First-principles data

oxygen interstitial near the interface between monoclinic HfO<sub>2</sub>(001) and amorphous SiO<sub>2</sub>, in monoclinic HfO<sub>2</sub>, 0.1 Å from interface 1, bonded to 1 O in the +2 charge state and to 2 Si in the -2 charge state | TASK (remark: one site in one model; a metastable level in HSE06; includes a wider rearrangement of the stack; the defect moves or rebonds away from this site; not converged with the cell's size; its depth differs with its charge; the same calculation in HSE06 missed its lab check) | E(+2/+1) − E<sub>v</sub>, m-HfO<sub>2</sub>: 2.83 eV | E(+1/0) − E<sub>v</sub>, m-HfO<sub>2</sub>: 1.12 eV | E(0/-1) − E<sub>v</sub>, m-HfO<sub>2</sub>: 0.39 eV